DFT results

Ba-Cu-Zn-Al compound BaCuZnAl in R3m, Al-site Si, 1/8 substitution
functional: HSE06
substitution energy: 0.1 eV